First-principles data

MgCd2Zn3S6 (P3m1, No. 156) (+1% isotropic strain within the (11-20) plane) was studied in evGW@r²SCAN, where its calculated Eg^dir equals 2.959 eV.
Within mBEEF, LaAgTiO4 (P4/nmm, No. 129) (pressurized to 12 GPa) is found to have a calculated Eg^dir of 3.100 eV.
Within WC, Rh7Tl (Fm-3m, No. 225) is found to have a DOS within ~0.2 eV of EF of 1.155 states/eV per atom.
Ta7Fe6 (R-3m, No. 166) was studied in DFT-r2SCAN, where its DOS within ~0.4 eV of EF equals 0.820 states/eV per atom, its spin polarization around the Fermi energy equals 8.97 % and its largest on-site spin moment equals 2.213 μB.
Within MACE-MPA-0 (machine-learned potential), Ta5W2 (C2/m, No. 12) is found to have an incompressibility of 252 GPa.
Within DFT-PBEsol, BaMn2F6 (P-31m, No. 162) (++− spin pattern) is found to have a net spin moment of 0.37 μ_B/atom.
Within rVV10, C10H4Br4N2 (Cc, No. 9) (pressurized to 2 GPa) is found to have a lowest q = 0 optical phonon frequency ν_opt (minus sign if imaginary) of 41.27 cm^-1.
Within HISS, LiYRhSb (F-43m, No. 216) is found to have a calculated band gap of 1.05 eV.
Within DFT (LDA), Hf2Ir2Co2InPb (P-4m2) is found to have a net spin moment of 0.30 μ_B/atom.
Within mBEEF, Ba2Ir2Al7Tl (P2/m, No. 10) (remark: doubtful) is found to have a DOS within ~0.4 eV of EF of 0.314 states/eV per atom.
Within rev-vdW-DF2, Te2As2Se (R-3m, No. 166) is found to have a mean atomic volume of 26.6 Å^3/atom.
Within GW (G0W0@PBE), CaZn2O3 (P3m1, No. 156) (pressurized to 3 GPa) is found to have a calculated Eg^dir of 2.426 eV.
TiSe (Pnma, No. 62) was studied in DFT-HSE06, where its DOS within ~0.2 eV of EF equals 0.273 states/eV per atom.
Within rVV10, C2H18CdN2O12S2 (P-1, No. 2) (pressurized to 0.5 GPa) (remark: doubtful) is found to have a hole effective mass (harmonic mean over directions) of 3.938 m_0.
Ti2PdNi3Al2 (P3m1) was studied in rMS-RPBEl, where its DOS within ~0.2 eV of EF equals 0.673 states/eV per atom.
tetragonal SrHfO3 (I4/mcm) was studied in DFT (LDA), where its mean atomic volume equals 13.2 Å^3/atom.
Within DFT-PBEsol, Ni7Ge (P-6m2) (+2.4% biaxial strain in the (0001) plane) is found to have a net spin moment of 0.32 μ_B/atom.
Pt5PdSe12 (C2/m, No. 12) was studied in r²SCAN-L (remark: doubtful: it includes the strain energy of another functional's geometry), where its formation enthalpy equals -0.38 eV per atom.
Ta2MoO8 (Cmm2, No. 35) was studied in DFT-PBEsol, where its me* equals 0.64 m_0.
BaCuO2 (Cmmm, No. 65) (uniaxial [010] strain of +0.8%) was studied in DFT-HSE06, where its elastic strain energy equals 0.700 meV atom⁻¹ and its applied uniaxial stress (σ > 0 for tension) equals 1.832 GPa.
V2GaO6 (C2/m, No. 12) was studied in DFT-PBEsol, where its DOS within ~0.2 eV of EF equals 0.428 states/eV per atom, its spin polarization around the Fermi energy equals 86.42 % and its largest on-site spin moment equals 0.497 μB.
NbW4Mo (C2/m) was studied in DFT (LDA), where its calculated band gap equals 0.00 eV.
HgI (I4/mmm, No. 139) was studied in HSE06+D3, where its calculated Eg^dir equals 2.757 eV.
Within DFT-r2SCAN, BaScCuSe3 (Cmcm) is found to have a hole effective mass (harmonic mean over directions) of 0.470 m_0.